First-principles data

r2SCAN meta-GGA run on monoclinic KOsOCl4 [C2/m, No. 12] finished: density of states within about 0.2 eV of the Fermi level = 0.541 states/eV per atom, spin polarisation near the Fermi level = -69.78 %
DFT-LDA run on WTe2, Se substituting for Te in a sheet, 12.5% Se (remark: doubtful) finished: electron affinity = 3.96 eV
HISS run on RhIn2S4 [Imma] finished: density of states within about 0.4 eV of the Fermi level = 0.224 states/eV per atom
r2SCAN+D3(BJ) run on hexagonal Zr4AsN2S(11-20) slab [P-6m2, No. 187], t_film = 6.8 Å finished: surface energy = 2.10 J/m²
r2SCAN meta-GGA run on triclinic Zr5C3Sn2 [P-1, No. 2], V_{Zr}^× center (site 2 of 3), 30-atom cell, chemical potentials of the pure elements finished: defect formation energy = 4.54 eV
DFT (PBEsol) run on Ti3Sn, (110) surface slab, thickness ~10 Å, Pb replacing the outermost Sn atoms finished: work function = 4.33 eV
DFT (PBEsol) run on hexagonal UPdIn [P-62m, No. 189], Ni_{Pd} center (next to 6 In and 3 U), with 16.7% nickel finished: density of states within about 0.4 eV of the Fermi level = 2.236 states/eV per atom, spin polarisation near the Fermi level = 73.25 %, net spin moment of the cell = 13.82 μB, largest spin moment on one atom = 2.029 μB
SevenNet-0 (machine-learned potential) run on trigonal InAl2P2Sb [P3m1, No. 156] finished: energy of formation = -0.34 eV per atom
HSE06 hybrid DFT run on rhombohedral Sc2Pd4ZnIn [R-3m, No. 166] finished: density of states within about 0.4 eV of the Fermi level = 0.417 states/eV per atom
HSEsol run on Zr4NbPd3 [P4/mmm], (110) surface, 12.0 Å film finished: density of states within about 0.2 eV of the Fermi level = 0.872 states/eV per atom
rev-vdW-DF2 run on hexagonal AlB2P3 [P63mc, No. 186], Si_{B} center (site 2 of 2), sublattice concentration 1/16 (remark: doubtful: it includes the strain energy of another functional's geometry) finished: substitution energy = 1.16 eV
TM run on tetragonal CaLa2In9 [P4/mmm, No. 123], V_{In}^× center (site 4 of 4), supercell size: 24 atoms finished: density of states within about 0.4 eV of the Fermi level = 0.530 states/eV per atom
r2SCAN meta-GGA run on monoclinic ordered BAl1.5In1.5Sb2As2 [C2, No. 5] finished: mean distance from Al to its 4 nearest neighbours = 2.588 Å, mean distance from In to its 4 nearest neighbours = 2.696 Å
DFT (PBEsol) run on Zn3CdSe4 [Amm2] finished: onset of strong absorption (10 per μm) = 2.748 eV, refractive index at 193 nm = 2.164, extinction coefficient at 193 nm = 2.071
PET-OMat-S (machine-learned potential) run on NiCu8Ga6 [R-3], (10-11) surface, 11.0 Å film finished: surface energy = 1.05 J/m²
HSE06 hybrid DFT run on Cd4HgS4Se [P1], As substituting for S (site 4 of 4), 1 in 12 (remark: doubtful: it includes the strain energy of another functional's geometry) finished: substitution energy = 2.22 eV